* KBaNbO4 (space group Cm): DD-r²SCANH with spin-orbit coupling excess of the smallest direct bandgap over the fundamental bandgap at the DD-r2SCANH level 0.31 eV
* AsTeI (space group P3m1): DD-r²SCANH with spin-orbit coupling excess of the smallest direct bandgap over the fundamental bandgap at the DD-r2SCANH level 0.07 eV